the reaction CH3NC(CH3)O* + O* → CH3C(O)NCH2* + OH* on Ru(10-15)
functional: r2SCAN+rVV10//rev-vdW-DF2
remark: the same calculation in rev-vdW-DF2 missed its lab check
activation barrier from the separately adsorbed reactants: 1.72 eV